First-principles data

r²SCAN with a full core hole gives an O atom (neighbours In at 2.06 Å (which has 5 O), In at 2.10 Å (5 O), In at 2.15 Å (6 O)) in amorphous In-Zn-O with In:Zn = 5:1 (no defects, quench #3, broadening = 1 eV, energy calibrated to expt. ZnO peak) (remark: not checked against measurements; a learned potential made the glass) a cross section at the 1st of 3 maxima in the O K-edge NEXAFS spectrum of 0.83 Mb, an O K-edge absorption cross section at the 2nd of 3 peaks of 0.77 Mb and a peak absorption cross section σ_peak at the oxygen K edge (3rd peak out of 3) of 0.69 Mb.
LAK with a full core hole on r²SCAN geometries predicts that an O atom (neighbours In at 2.08 Å (which has 5 O), In at 2.09 Å (6 O), In at 2.12 Å (5 O)) in a-InGaZnO₄ (low density, 4.75 g/cc) (no defects, quench #6, broadening = 1 eV, energy calibrated to expt. ZnO peak) (remark: not checked against measurements; a learned potential made the glass) has a cross section at the 1st of 2 maxima in the O K-edge NEXAFS spectrum of 0.81 Mb and an O K-edge absorption cross section at the 2nd of 2 peaks of 0.91 Mb.
r²SCAN with a full core hole gives an O atom (neighbours Zn at 1.99 Å (which has 4 O), Zn at 2.01 Å (4 O), Zn at 2.01 Å (4 O), In at 2.08 Å (4 O); 2.63 Å from the defect) at an O vacancy (charge 0; the missing O was bonded to 2 In and 1 Zn; nearest metals In at 1.6 Å, Zn at 1.6 Å, In at 2.1 Å, Zn at 2.9 Å and Zn at 3.2 Å) in amorphous In-Zn oxide (In:Zn = 1:2) (1 eV broadening, energy scale calibrated to ZnO's measured peak) (remark: not checked against measurements; a learned potential made the glass) a cross section at the 1st of 2 maxima in the O K-edge NEXAFS spectrum of 1.00 Mb and an O K-edge absorption cross section at the 2nd of 2 peaks of 1.18 Mb.
r²SCAN with a full core hole gives an O atom (neighbours Ga at 1.79 Å (which has 4 O), Ga at 1.89 Å (5 O), Ga at 2.00 Å (6 O)) in amorphous In-Ga-O with In:Ga = 1:2 (no defects, quench #2, broadening = 1 eV, energy calibrated to expt. ZnO peak) (remark: not checked against measurements; a learned potential made the glass) a cross section at the 1st of 3 maxima in the O K-edge NEXAFS spectrum of 1.43 Mb, an O K-edge absorption cross section at the 2nd of 3 peaks of 0.92 Mb and a peak absorption cross section σ_peak at the oxygen K edge (3rd peak out of 3) of 0.71 Mb.
r²SCAN with half a core hole predicts that an O atom (neighbours Ga at 1.86 Å (which has 5 O), Ga at 2.05 Å (5 O), In at 2.13 Å (5 O); 1.92 Å from the defect) at an O vacancy (charge +2; the missing O was bonded to 3 Ga; nearest metals Ga at 1.8 Å, Ga at 2.1 Å, Ga at 2.3 Å, In at 2.8 Å and Ga at 3.3 Å) in amorphous mixed oxide of indium, gallium and zinc in the atomic proportions 1:4:1 (1 eV line broadening, absolute energy scale set by the measured peak of ZnO) (remark: not checked against measurements; a learned potential made the glass; includes a lasting rearrangement of the glass) has a cross section at the 1st of 3 maxima in the O K-edge NEXAFS spectrum of 1.18 Mb, an O K-edge absorption cross section at the 2nd of 3 peaks of 0.82 Mb and a peak absorption cross section σ_peak at the oxygen K edge (3rd peak out of 3) of 0.49 Mb.